{"compound": "perovskite-type SrTiO3 in which yttrium replaces 6 of the strontium atoms and aluminum replaces 6 of the titanium atoms in 8 formula units", "system": "quasi-random site occupation (one cell), zero-stress geometry", "method": "r2SCAN+rVV10", "remark": "not checked against measurements", "E − 0.25 E(perovskite SrTiO3) − 0.75 E(perovskite YAlO3) [meV per formula unit]": 167.7}